First-principles data

* Sc5IrPt4 (P4/mmm), (101) face, 12.8 Å thick film: r²SCAN surface formation energy 1.93 J/m^2
* Ca3PdAl3Ge2 (P-62m), (10-10) surface, 6.0 Å film: PET-OMAD-S (machine-learned potential) surface formation energy 1.09 J/m^2